DFT results

Formula, Functional, Remark, Barrier height from the separately adsorbed reactants [eV]
reaction Al(C2H5)2* + NiCl2* → Al(C2H5)2Cl* + NiCl* on the Al-terminated NiAl(100) surface, r2SCAN+rVV10//rev-vdW-DF2, the same calculation in rev-vdW-DF2 missed its lab check, 0.70